YRu2CP (Cmcm), (100) surface, 3.7 Å film by SOGGA -> work function 4.17 eV
WRhPt (I4mm) by PBEsol -> average volume per atom 14.7 Å³ per atom
Pd5SnSe2 (I4/mmm), sheet, 1 layer by r²SCAN+D3(BJ) -> energy of cleavage 0.66 J/m^2
ZrMo3S5Te3 (P3m1), arsenic incorporated on the sulfur sublattice (AsS) (site 4 of 5), on 1 of 20 sublattice sites by LDA (remark: doubtful) -> net spin magnetic moment per cell 0.000 μ_B